{"compound": "interstitial S at a high-Σ asymmetric grain boundary in bcc Mo (Σ75, (3 4̄ 0)/(2 1̄1 10), 52.2°)", "system": "93 sites prescreened with a machine-learned potential, this one at rank 31 from the most stable, 0.67 solute atoms per square nanometre", "method": "RPBE", "remark": "not checked against measurements; the solute changed the boundary's structure", "segregation energy from its most stable site in bulk Mo (negative if bound) [eV]": -1.31}